Relaxed structures from a DFT study of F at the coincidence interface of Cu(111) with Si-terminated 3C-SiC(111)

They can include metastable forms and reference structures, such as a clean host or a free molecule. Learned potentials proposed many of the starting structures, and made any amorphous part.

A periodic cell (C36Cu91FSi36), relaxed in r2SCAN with the first 31 atoms held:
164
Lattice="8.8487 2.1895 0 -6.3205 6.5684 0 0 0 24.6907" pbc="T T T"
Si -6.311 6.565 21.035
Si -2.102 2.193 21.056
Si 0.854 2.906 21.062
Si 3.801 3.646 21.059
Si -4.214 4.379 21.062
Si -1.255 5.106 21.078
Si 1.691 5.828 21.056
Si -3.354 7.295 21.056
Si -0.404 8.031 21.062
C 4.23 1.941 21.624
C 2.111 4.128 21.624
C 5.064 4.869 21.624
C 1.278 1.195 21.674
C 7.186 2.686 21.674
C -0.829 3.401 21.689
C -2.945 5.589 21.689
C 0.008 6.327 21.689
C 2.941 7.057 21.674
Cu 1.317 2.078 23.549
Cu -1.25 2.238 23.498
Cu 6.401 2.279 23.549
Cu -0.014 4.308 23.487
Cu -2.566 4.429 23.487
Cu -3.741 6.535 23.498
Cu 1.226 6.544 23.498
Cu -6.311 6.565 23.499
Cu -1.185 6.579 23.487
Cu 3.686 6.581 23.549
Cu 3.895 2.175 23.578
Cu 2.481 4.3 23.578
Cu 5.029 4.463 23.578
Cu -0.009 1.453 0.885
Cu 2.558 1.46 0.897
Cu 5.101 1.458 0.891
Cu 1.256 3.618 0.891
Cu 3.802 3.648 0.909
Cu -1.28 3.651 0.862
Cu 6.319 3.665 0.897
Cu 0.02 5.813 0.862
Cu 2.529 5.82 0.896
Cu -5.042 5.857 0.885
Cu -2.502 5.858 0.862
Cu 5.049 5.869 0.891
Cu 1.288 8.014 0.886
Cu 1.278 0.735 2.936
Cu -2.525 2.926 2.937
Cu -0.001 2.915 2.933
Cu 7.596 2.916 2.935
Cu -3.774 5.125 2.932
Cu -1.249 5.108 2.919
Cu 1.278 5.097 2.937
Cu -2.501 7.303 2.937
Cu 0.028 7.287 2.932
Cu 2.548 7.299 2.936
Cu 2.542 2.916 2.953
Cu 5.075 2.919 2.952
Cu 3.805 5.113 2.952
Cu -1.262 2.187 4.982
Cu 1.273 2.19 4.986
Cu 3.815 2.193 4.998
Cu 6.342 2.181 4.986
Cu -2.513 4.384 4.981
Cu 0.015 4.374 4.982
Cu 2.549 4.37 5
Cu 5.066 4.378 4.999
Cu -6.302 6.569 4.977
Cu -3.769 6.582 4.98
Cu -1.238 6.566 4.981
Cu 1.293 6.556 4.982
Cu 3.815 6.574 4.984
Cu 0.006 1.454 7.015
Cu 2.544 1.476 7.038
Cu 5.083 1.46 7.041
Cu -1.25 3.65 7.03
Cu 1.285 3.643 7.042
Cu 6.329 3.634 7.038
Cu -2.501 5.844 7.028
Cu 0.026 5.83 7.029
Cu 2.57 5.83 7.038
Cu 5.075 5.839 7.041
Cu -5.031 5.851 7.014
Cu 1.298 8.016 7.014
Cu 3.814 3.646 7.086
Cu 1.278 0.742 9.069
Cu -2.509 2.883 9.058
Cu 0.007 2.879 9.056
Cu 2.543 2.931 9.15
Cu 7.603 2.901 9.07
Cu -3.79 5.144 9.051
Cu -1.237 5.108 9.114
Cu 1.323 5.116 9.061
Cu 3.839 5.109 9.149
Cu -2.525 7.32 9.059
Cu 0.071 7.3 9.053
Cu 2.573 7.298 9.069
Cu 5.076 2.899 9.151
Cu -2.748 4.248 11.008
Cu 0.262 4.231 11.02
Cu -1.224 6.848 11.015
Cu -6.296 6.567 11.098
Cu -3.754 6.613 11.148
Cu 1.264 2.136 11.219
Cu -1.281 2.179 11.153
Cu 6.406 2.193 11.222
Cu 1.322 6.534 11.151
Cu 3.788 6.617 11.216
Cu 3.757 2.232 11.327
Cu 5.079 4.305 11.327
Cu 2.624 4.41 11.32
F -1.248 5.108 12.156
Si 2.945 0.742 13.436
Si 0.848 2.929 13.445
Si -4.193 4.375 13.446
Si 6.746 4.358 13.437
Si 1.713 5.84 13.436
Si -6.311 6.566 13.435
Si -0.42 8.016 13.446
Si 3.802 3.647 13.459
Si -1.254 5.107 13.807
C 1.264 1.219 14.109
C 4.221 1.941 14.113
C 7.172 2.663 14.109
C 2.114 4.137 14.113
C 5.07 4.863 14.113
C 2.968 7.058 14.11
C -0.837 3.382 14.158
C -2.957 5.607 14.157
C 0.03 6.33 14.159
Si 1.271 1.217 16.004
Si 4.221 1.945 16.011
Si 7.171 2.669 16.004
Si 2.118 4.134 16.011
Si 5.066 4.861 16.012
Si 2.963 7.053 16.004
Si -0.831 3.38 16.051
Si -2.961 5.603 16.051
Si 0.028 6.336 16.052
C -0.412 1.687 16.647
C 2.535 2.43 16.634
C 5.488 3.159 16.634
C -2.522 3.891 16.649
C 0.431 4.616 16.65
C 3.381 5.351 16.634
C -4.638 6.086 16.646
C -1.674 6.811 16.65
C 1.285 7.546 16.647
Si -0.412 1.696 18.535
Si 2.538 2.429 18.532
Si 5.487 3.161 18.532
Si -2.523 3.891 18.546
Si 0.431 4.615 18.546
Si 3.379 5.349 18.532
Si -4.629 6.081 18.534
Si -1.673 6.812 18.546
Si 1.277 7.541 18.535
C 3.801 3.646 19.144
C -2.093 2.188 19.154
C 0.85 2.908 19.157
C -4.211 4.382 19.157
C -1.255 5.106 19.172
C 1.691 5.839 19.154
C -6.311 6.566 19.153
C -3.363 7.291 19.154
C -0.404 8.028 19.157

A periodic cell (C36Cu90FSi36), relaxed in r2SCAN with the first 31 atoms held:
163
Lattice="8.8487 2.1895 0 -6.3205 6.5684 0 0 0 24.6907" pbc="T T T"
Si -6.311 6.565 21.035
Si -2.102 2.193 21.056
Si 0.854 2.906 21.062
Si 3.801 3.646 21.059
Si -4.214 4.379 21.062
Si -1.255 5.106 21.078
Si 1.691 5.828 21.056
Si -3.354 7.295 21.056
Si -0.404 8.031 21.062
C 4.23 1.941 21.624
C 2.111 4.128 21.624
C 5.064 4.869 21.624
C 1.278 1.195 21.674
C 7.186 2.686 21.674
C -0.829 3.401 21.689
C -2.945 5.589 21.689
C 0.008 6.327 21.689
C 2.941 7.057 21.674
Cu 1.317 2.078 23.549
Cu -1.25 2.238 23.498
Cu 6.401 2.279 23.549
Cu -0.014 4.308 23.487
Cu -2.566 4.429 23.487
Cu -3.741 6.535 23.498
Cu 1.226 6.544 23.498
Cu -6.311 6.565 23.499
Cu -1.185 6.579 23.487
Cu 3.686 6.581 23.549
Cu 3.895 2.175 23.578
Cu 2.481 4.3 23.578
Cu 5.029 4.463 23.578
Cu -0.016 1.459 0.901
Cu 2.549 1.465 0.91
Cu 5.09 1.463 0.903
Cu 1.246 3.625 0.904
Cu -1.288 3.657 0.878
Cu 3.792 3.654 0.919
Cu 6.311 3.671 0.908
Cu 0.008 5.819 0.876
Cu 2.517 5.826 0.908
Cu -5.052 5.862 0.899
Cu -2.512 5.86 0.878
Cu 5.041 5.872 0.901
Cu 1.278 8.02 0.901
Cu 1.26 0.745 2.965
Cu -2.543 2.936 2.964
Cu -0.019 2.924 2.966
Cu 2.521 2.927 2.974
Cu 5.055 2.929 2.97
Cu 7.577 2.928 2.962
Cu -3.798 5.132 2.959
Cu -1.268 5.115 2.954
Cu 1.253 5.108 2.966
Cu 3.784 5.124 2.97
Cu -2.522 7.309 2.962
Cu 0.004 7.298 2.956
Cu 2.526 7.305 2.962
Cu -0.007 0.011 5.003
Cu -1.289 2.203 5.026
Cu 1.251 2.206 5.027
Cu 3.787 2.203 5.024
Cu 6.31 2.199 5.015
Cu -2.546 4.4 5.019
Cu -0.013 4.386 5.037
Cu 2.516 4.388 5.026
Cu 5.034 4.394 5.026
Cu -3.792 6.589 5.024
Cu -1.267 6.579 5.028
Cu 1.252 6.575 5.022
Cu 3.779 6.582 5.028
Cu -0.02 1.475 7.051
Cu 2.514 1.492 7.086
Cu 5.049 1.482 7.084
Cu -1.294 3.672 7.079
Cu 1.242 3.653 7.109
Cu 3.766 3.664 7.102
Cu 6.29 3.674 7.079
Cu -0.012 5.835 7.105
Cu 2.501 5.842 7.086
Cu -5.069 5.865 7.063
Cu -2.538 5.86 7.097
Cu 5.026 5.861 7.093
Cu 1.251 8.045 7.054
Cu 1.255 0.766 9.093
Cu 7.549 2.893 9.09
Cu -0.005 7.307 9.138
Cu 2.526 7.328 9.108
Cu 2.514 2.943 9.173
Cu -2.669 2.965 9.16
Cu 5.043 2.952 9.171
Cu 1.244 5.109 9.166
Cu 3.735 5.13 9.177
Cu -3.812 5.156 9.152
Cu -1.302 5.192 9.177
Cu -2.537 7.362 9.151
F -0.543 2.894 9.486
Cu -0.007 0.024 11.116
Cu 6.312 2.159 11.201
Cu 1.199 2.266 11.208
Cu 1.308 6.566 11.187
Cu 3.825 6.621 11.222
Cu -3.818 6.693 11.175
Cu -1.351 2.199 11.275
Cu 3.77 2.24 11.321
Cu 2.501 4.412 11.337
Cu 5.029 4.407 11.348
Cu -2.57 4.471 11.305
Cu -1.272 6.606 11.266
Cu -0.037 4.444 11.357
Si 0.84 2.934 13.447
Si -1.247 5.097 13.448
Si 1.718 5.842 13.444
Si -6.299 6.563 13.442
Si -3.357 7.295 13.441
Si -0.417 8.003 13.442
Si -2.083 2.167 13.477
Si 3.807 3.637 13.461
Si -4.174 4.369 13.452
C 1.277 1.222 14.095
C 4.228 1.935 14.114
C 7.178 2.652 14.104
C -0.836 3.4 14.131
C 2.122 4.134 14.105
C 5.079 4.851 14.109
C -2.926 5.594 14.113
C 0.023 6.31 14.107
C 2.983 7.051 14.104
Si 1.279 1.216 15.994
Si 4.227 1.939 16.01
Si 7.178 2.662 16.002
Si -0.83 3.399 16.018
Si 2.123 4.131 16.008
Si 5.074 4.854 16.014
Si -2.931 5.59 16.009
Si 0.018 6.315 16.006
Si 2.973 7.049 15.999
C -0.408 1.693 16.627
C 2.542 2.427 16.631
C 5.495 3.152 16.633
C -2.516 3.888 16.641
C 0.437 4.614 16.639
C 3.388 5.347 16.63
C -4.618 6.081 16.625
C -1.666 6.804 16.636
C 1.284 7.531 16.626
Si -0.409 1.697 18.521
Si 2.541 2.426 18.529
Si 5.492 3.158 18.531
Si -2.519 3.89 18.538
Si 0.434 4.614 18.537
Si 3.383 5.347 18.53
Si -4.621 6.078 18.52
Si -1.668 6.807 18.535
Si 1.278 7.535 18.521
C 3.805 3.644 19.144
C -6.308 6.563 19.142
C -2.089 2.186 19.151
C 0.853 2.906 19.154
C -4.207 4.381 19.154
C -1.252 5.104 19.169
C 1.694 5.837 19.151
C -3.358 7.288 19.15
C -0.4 8.024 19.154

A slab (C36Cu91FSi36, net moment 5.5 μB), relaxed in r2SCAN with the first 31 atoms held:
164
Lattice="8.8487 2.1895 0 -6.3205 6.5684 0 0 0 35.41" pbc="T T F"
Si -2.102 2.193 14.074
Si 0.854 2.906 14.081
Si 3.801 3.646 14.077
Si -4.214 4.379 14.081
Si -1.255 5.105 14.096
Si 1.691 5.828 14.074
Si -6.311 6.565 14.053
Si -3.354 7.295 14.074
Si -0.404 8.031 14.081
C 4.23 1.941 14.643
C 2.111 4.127 14.643
C 5.064 4.869 14.643
C 1.278 1.195 14.693
C 7.186 2.686 14.693
C -0.829 3.401 14.708
C -2.944 5.589 14.708
C 0.008 6.327 14.708
C 2.941 7.057 14.693
Cu -1.25 2.238 16.516
Cu -0.014 4.308 16.505
Cu -2.566 4.429 16.505
Cu -3.741 6.535 16.516
Cu 1.226 6.544 16.516
Cu -6.311 6.565 16.517
Cu -1.185 6.579 16.505
Cu 1.317 2.078 16.568
Cu 3.895 2.175 16.596
Cu 6.401 2.278 16.568
Cu 2.481 4.3 16.596
Cu 5.029 4.463 16.596
Cu 3.686 6.581 16.568
F -6.311 6.565 4.897
Si -2.099 2.189 6.51
Si 0.85 2.919 6.51
Si 3.801 3.647 6.497
Si -4.202 4.375 6.51
Si -1.255 5.105 6.497
Si 1.693 5.833 6.51
Si -6.312 6.565 6.499
Si -3.36 7.295 6.512
Si -0.414 8.023 6.512
C 1.264 1.205 7.104
C 4.223 1.944 7.118
C 7.184 2.67 7.104
C -0.835 3.404 7.116
C 2.116 4.132 7.119
C 5.064 4.862 7.119
C -2.939 5.592 7.115
C 0.008 6.32 7.115
C 2.955 7.064 7.104
Si 1.273 1.213 9.015
Si 4.223 1.943 9.025
Si 7.172 2.673 9.015
Si -0.835 3.403 9.025
Si 2.115 4.132 9.025
Si 5.065 4.863 9.025
Si -2.94 5.593 9.025
Si 0.009 6.321 9.025
Si 2.958 7.052 9.015
C -0.412 1.699 9.637
C 2.535 2.426 9.64
C 5.49 3.159 9.64
C -2.52 3.891 9.648
C 0.429 4.618 9.648
C 3.378 5.352 9.64
C -4.627 6.079 9.637
C -1.675 6.808 9.647
C 1.273 7.539 9.637
Si -0.412 1.7 11.539
Si 2.538 2.427 11.546
Si 5.488 3.161 11.546
Si 3.378 5.349 11.546
Si -4.625 6.078 11.538
Si 1.272 7.538 11.538
Si -2.521 3.892 11.554
Si 0.429 4.616 11.554
Si -1.673 6.809 11.553
C -2.092 2.188 12.164
C 0.85 2.909 12.166
C 3.801 3.646 12.155
C -4.21 4.381 12.166
C -1.255 5.106 12.182
C 1.69 5.839 12.164
C -6.311 6.565 12.155
C -3.363 7.289 12.163
C -0.405 8.027 12.166
Cu -0.007 1.45 18.612
Cu 2.555 1.457 18.62
Cu 5.098 1.454 18.613
Cu -1.278 3.649 18.587
Cu 1.257 3.618 18.613
Cu 3.803 3.644 18.629
Cu 6.32 3.66 18.621
Cu 0.019 5.813 18.587
Cu 2.531 5.817 18.621
Cu -5.043 5.853 18.612
Cu -2.504 5.854 18.586
Cu 5.051 5.863 18.614
Cu 1.288 8.011 18.612
Cu 1.271 0.725 20.68
Cu -2.524 2.917 20.676
Cu -0.003 2.908 20.672
Cu 2.533 2.91 20.687
Cu 5.069 2.909 20.688
Cu 7.592 2.908 20.681
Cu -3.782 5.112 20.673
Cu -1.257 5.102 20.66
Cu 1.269 5.094 20.674
Cu 3.801 5.104 20.688
Cu -2.512 7.292 20.674
Cu 0.017 7.283 20.673
Cu 2.54 7.29 20.681
Cu -1.263 2.177 22.739
Cu 1.264 2.177 22.741
Cu 3.797 2.177 22.74
Cu 6.328 2.174 22.741
Cu -2.523 4.37 22.735
Cu 0 4.365 22.735
Cu 2.531 4.367 22.74
Cu 5.062 4.368 22.74
Cu -3.785 6.559 22.739
Cu -1.257 6.555 22.736
Cu 1.27 6.553 22.739
Cu 3.799 6.56 22.741
Cu 2.533 8.745 22.744
Cu -0.001 1.449 24.805
Cu 2.529 1.449 24.804
Cu 5.058 1.448 24.805
Cu -1.265 3.638 24.803
Cu 1.264 3.638 24.804
Cu 3.793 3.638 24.804
Cu 6.321 3.636 24.804
Cu -5.054 5.829 24.805
Cu -2.526 5.828 24.804
Cu 0.002 5.826 24.805
Cu 2.53 5.828 24.805
Cu 5.057 5.828 24.804
Cu 1.265 8.015 24.806
Cu 1.26 0.713 26.861
Cu -2.531 2.901 26.861
Cu -0.004 2.902 26.861
Cu 2.525 2.901 26.862
Cu 5.053 2.9 26.862
Cu 7.58 2.9 26.861
Cu -3.794 5.091 26.861
Cu -1.267 5.089 26.861
Cu 1.262 5.09 26.862
Cu 3.79 5.09 26.862
Cu -2.531 7.279 26.861
Cu -0.003 7.278 26.862
Cu 2.528 7.28 26.862
Cu -1.268 2.168 28.903
Cu 1.26 2.17 28.902
Cu 3.789 2.169 28.904
Cu 6.316 2.168 28.904
Cu -2.531 4.358 28.904
Cu -0.002 4.359 28.904
Cu 2.526 4.359 28.904
Cu 5.053 4.358 28.905
Cu -3.796 6.548 28.902
Cu -1.267 6.548 28.904
Cu 1.262 6.548 28.904
Cu 3.79 6.548 28.904
Cu 2.524 8.737 28.903

A slab (C36Cu91FSi36, net moment 6.5 μB), relaxed in r2SCAN with the first 31 atoms held:
164
Lattice="8.8487 2.1895 0 -6.3205 6.5684 0 0 0 35.41" pbc="T T F"
Si -2.102 2.193 14.074
Si 0.854 2.906 14.081
Si 3.801 3.646 14.077
Si -4.214 4.379 14.081
Si -1.255 5.105 14.096
Si 1.691 5.828 14.074
Si -6.311 6.565 14.053
Si -3.354 7.295 14.074
Si -0.404 8.031 14.081
C 4.23 1.941 14.643
C 2.111 4.127 14.643
C 5.064 4.869 14.643
C 1.278 1.195 14.693
C 7.186 2.686 14.693
C -0.829 3.401 14.708
C -2.944 5.589 14.708
C 0.008 6.327 14.708
C 2.941 7.057 14.693
Cu -1.25 2.238 16.516
Cu -0.014 4.308 16.505
Cu -2.566 4.429 16.505
Cu -3.741 6.535 16.516
Cu 1.226 6.544 16.516
Cu -6.311 6.565 16.517
Cu -1.185 6.579 16.505
Cu 1.317 2.078 16.568
Cu 3.895 2.175 16.596
Cu 6.401 2.278 16.568
Cu 2.481 4.3 16.596
Cu 5.029 4.463 16.596
Cu 3.686 6.581 16.568
Si -2.099 2.188 6.505
Si 0.851 2.918 6.505
Si 3.801 3.646 6.503
Si -4.203 4.375 6.505
Si -1.255 5.105 6.501
Si 1.693 5.833 6.505
Si -6.311 6.565 6.502
Si -3.36 7.295 6.505
Si -0.414 8.023 6.505
C 1.273 1.213 7.109
C 4.223 1.943 7.118
C 7.172 2.673 7.109
C -0.834 3.403 7.114
C 2.116 4.132 7.118
C 5.065 4.862 7.118
C -2.94 5.592 7.114
C 0.009 6.321 7.114
C 2.959 7.051 7.109
Si 1.274 1.214 9.018
Si 4.223 1.943 9.024
Si 7.171 2.673 9.018
Si -0.835 3.403 9.023
Si 2.115 4.132 9.024
Si 5.065 4.863 9.024
Si -2.939 5.593 9.023
Si 0.009 6.321 9.023
Si 2.959 7.051 9.018
C -0.412 1.699 9.636
C 2.536 2.427 9.643
C 5.489 3.159 9.643
C -2.519 3.891 9.647
C 0.429 4.618 9.647
C 3.378 5.35 9.643
C -4.627 6.079 9.636
C -1.675 6.807 9.647
C 1.274 7.538 9.636
Si -0.412 1.7 11.538
Si 2.538 2.428 11.547
Si 5.488 3.161 11.547
Si 3.378 5.349 11.547
Si -4.625 6.078 11.538
Si 1.272 7.538 11.538
Si -2.521 3.892 11.552
Si 0.429 4.616 11.552
Si -1.673 6.808 11.553
C -2.092 2.188 12.164
C 0.85 2.909 12.166
C 3.801 3.646 12.157
C -4.21 4.381 12.166
C -1.255 5.105 12.182
C 1.69 5.839 12.164
C -6.311 6.565 12.154
C -3.363 7.289 12.164
C -0.405 8.027 12.166
Cu -0.007 1.449 18.613
Cu 2.556 1.456 18.62
Cu 5.098 1.452 18.614
Cu -1.278 3.648 18.586
Cu 1.256 3.617 18.613
Cu 3.803 3.645 18.63
Cu 6.32 3.659 18.621
Cu 0.017 5.811 18.588
Cu 2.53 5.816 18.619
Cu -5.043 5.851 18.612
Cu -2.505 5.852 18.587
Cu 5.051 5.862 18.613
Cu 1.288 8.01 18.612
Cu 1.272 0.722 20.682
Cu -2.526 2.915 20.676
Cu -0.004 2.905 20.671
Cu 2.533 2.908 20.686
Cu 5.067 2.907 20.687
Cu 7.591 2.906 20.68
Cu -3.783 5.11 20.673
Cu -1.259 5.098 20.663
Cu 1.268 5.091 20.674
Cu 3.799 5.103 20.691
Cu -2.513 7.289 20.675
Cu 0.018 7.28 20.672
Cu 2.54 7.287 20.682
Cu -1.264 2.176 22.739
Cu 1.263 2.176 22.742
Cu 3.795 2.174 22.74
Cu 6.327 2.171 22.738
Cu -2.527 4.367 22.741
Cu 0.001 4.362 22.735
Cu 2.529 4.364 22.741
Cu 5.059 4.366 22.739
Cu -3.783 6.555 22.745
Cu -1.257 6.551 22.734
Cu 1.27 6.55 22.738
Cu 3.799 6.561 22.747
Cu 2.533 8.744 22.742
Cu -0.001 1.449 24.806
Cu 2.526 1.448 24.805
Cu 5.055 1.443 24.798
Cu -1.262 3.634 24.803
Cu 1.264 3.634 24.811
Cu 3.788 3.633 24.804
Cu 6.319 3.634 24.797
Cu -5.055 5.835 24.812
Cu -2.517 5.818 24.81
Cu 0.005 5.819 24.805
Cu 2.527 5.82 24.805
Cu 5.047 5.818 24.809
Cu 1.266 8.01 24.8
Cu -2.531 2.899 26.845
Cu 5.054 2.898 26.848
Cu 7.581 2.893 26.847
Cu -3.794 5.086 26.843
Cu -2.535 7.274 26.846
Cu -0.007 7.274 26.848
Cu 2.529 7.274 26.846
Cu 1.259 0.727 26.883
Cu 0.002 2.9 26.883
Cu 2.519 2.901 26.884
Cu -1.251 5.076 26.884
Cu 1.261 5.078 26.884
Cu 3.773 5.077 26.885
Cu -1.301 2.144 28.872
Cu 1.262 2.093 28.949
Cu 3.822 2.146 28.874
Cu 6.316 2.163 28.896
Cu -2.549 4.352 28.893
Cu 5.065 4.353 28.895
Cu -3.786 6.529 28.892
Cu -1.273 6.554 28.896
Cu 1.26 6.583 28.874
Cu 3.797 6.561 28.893
Cu 2.518 8.723 28.895
Cu -0.065 4.389 28.951
Cu 2.587 4.391 28.952
F 1.262 3.624 30.322

A slab (C36Cu90FSi36, net moment 5.5 μB), relaxed in r2SCAN with the first 31 atoms held:
163
Lattice="8.8487 2.1895 0 -6.3205 6.5684 0 0 0 35.41" pbc="T T F"
Si -2.102 2.193 14.074
Si 0.854 2.906 14.081
Si 3.801 3.646 14.077
Si -4.214 4.379 14.081
Si -1.255 5.105 14.096
Si 1.691 5.828 14.074
Si -6.311 6.565 14.053
Si -3.354 7.295 14.074
Si -0.404 8.031 14.081
C 4.23 1.941 14.643
C 2.111 4.127 14.643
C 5.064 4.869 14.643
C 1.278 1.195 14.693
C 7.186 2.686 14.693
C -0.829 3.401 14.708
C -2.944 5.589 14.708
C 0.008 6.327 14.708
C 2.941 7.057 14.693
Cu -1.25 2.238 16.516
Cu -0.014 4.308 16.505
Cu -2.566 4.429 16.505
Cu -3.741 6.535 16.516
Cu 1.226 6.544 16.516
Cu -6.311 6.565 16.517
Cu -1.185 6.579 16.505
Cu 1.317 2.078 16.568
Cu 3.895 2.175 16.596
Cu 6.401 2.278 16.568
Cu 2.481 4.3 16.596
Cu 5.029 4.463 16.596
Cu 3.686 6.581 16.568
F -6.312 6.565 4.897
Si -2.099 2.189 6.51
Si 0.851 2.919 6.511
Si 3.801 3.646 6.496
Si -4.202 4.375 6.509
Si -1.255 5.105 6.497
Si 1.693 5.833 6.51
Si -6.312 6.565 6.499
Si -3.36 7.294 6.511
Si -0.414 8.023 6.512
C 1.264 1.204 7.104
C 4.223 1.944 7.118
C 7.184 2.669 7.104
C -0.835 3.404 7.115
C 2.117 4.132 7.119
C 5.064 4.862 7.119
C -2.939 5.592 7.115
C 0.008 6.32 7.115
C 2.955 7.064 7.104
Si 1.273 1.213 9.015
Si 4.223 1.943 9.024
Si 7.172 2.673 9.015
Si -0.835 3.403 9.025
Si 2.115 4.132 9.025
Si 5.065 4.863 9.025
Si -2.94 5.593 9.025
Si 0.009 6.321 9.025
Si 2.959 7.052 9.015
C -0.412 1.699 9.637
C 2.535 2.426 9.64
C 5.49 3.159 9.64
C -2.52 3.891 9.648
C 0.429 4.618 9.647
C 3.378 5.352 9.64
C -4.627 6.079 9.637
C -1.675 6.808 9.647
C 1.273 7.539 9.637
Si -0.412 1.7 11.539
Si 2.538 2.427 11.546
Si 5.488 3.161 11.546
Si 3.378 5.349 11.546
Si -4.625 6.078 11.539
Si 1.272 7.538 11.538
Si -2.521 3.892 11.554
Si 0.429 4.616 11.554
Si -1.673 6.809 11.554
C -2.092 2.188 12.164
C 0.85 2.909 12.166
C 3.801 3.646 12.155
C -4.21 4.381 12.166
C -1.255 5.106 12.182
C 1.69 5.839 12.164
C -6.311 6.565 12.155
C -3.363 7.289 12.164
C -0.405 8.027 12.166
Cu -0.008 1.45 18.612
Cu 2.555 1.457 18.621
Cu 5.098 1.453 18.613
Cu -1.278 3.648 18.587
Cu 1.256 3.617 18.612
Cu 3.802 3.644 18.629
Cu 6.32 3.658 18.623
Cu 0.02 5.812 18.586
Cu 2.531 5.816 18.621
Cu -5.042 5.852 18.612
Cu -2.504 5.853 18.586
Cu 5.051 5.862 18.614
Cu 1.288 8.01 18.613
Cu 1.268 0.722 20.681
Cu -2.524 2.914 20.675
Cu -0.004 2.905 20.672
Cu 2.532 2.908 20.688
Cu 5.067 2.905 20.689
Cu 7.592 2.904 20.682
Cu -3.782 5.11 20.673
Cu -1.257 5.1 20.659
Cu 1.27 5.092 20.674
Cu 3.801 5.101 20.69
Cu -2.515 7.29 20.674
Cu 0.017 7.28 20.672
Cu 2.541 7.288 20.682
Cu -1.263 2.173 22.739
Cu 1.261 2.176 22.743
Cu 3.795 2.175 22.741
Cu 6.329 2.17 22.743
Cu -2.523 4.367 22.733
Cu 0.001 4.365 22.732
Cu 2.531 4.367 22.741
Cu 5.063 4.364 22.741
Cu -3.789 6.557 22.74
Cu -1.259 6.553 22.732
Cu 1.271 6.554 22.739
Cu 3.8 6.559 22.743
Cu 2.532 8.743 22.753
Cu -0.002 1.441 24.816
Cu 2.52 1.441 24.802
Cu 5.054 1.44 24.802
Cu -1.262 3.632 24.796
Cu 1.262 3.636 24.801
Cu 3.792 3.633 24.802
Cu 6.326 3.626 24.803
Cu -5.057 5.824 24.816
Cu -2.53 5.821 24.796
Cu 0.001 5.825 24.798
Cu 2.53 5.831 24.804
Cu 5.06 5.821 24.802
Cu 1.267 8.011 24.818
Cu -2.53 2.891 26.847
Cu -1.267 5.084 26.846
Cu 1.265 5.088 26.848
Cu -2.536 7.275 26.847
Cu 1.24 0.697 26.896
Cu -0.003 2.888 26.859
Cu 2.527 2.892 26.851
Cu 5.055 2.899 26.852
Cu 7.6 2.883 26.898
Cu -3.802 5.087 26.859
Cu 3.786 5.086 26.852
Cu 0.003 7.278 26.861
Cu 2.528 7.298 26.899
Cu -1.279 2.187 28.87
Cu 1.272 2.188 28.872
Cu 3.78 2.164 28.899
Cu 6.292 2.163 28.873
Cu -0.006 4.35 28.898
Cu 5.058 4.346 28.901
Cu -2.534 4.359 28.898
Cu 2.53 4.362 28.9
Cu -3.772 6.542 28.869
Cu -1.261 6.543 28.898
Cu 1.247 6.523 28.872
Cu 3.803 6.522 28.874
